Task: estimate the derived from the RPA on formation and cohesion (on r2SCAN's orbitals) result for hexagonal PdTe.
Answer: formation energy of a compound per Te atom by the RPA -0.68 eV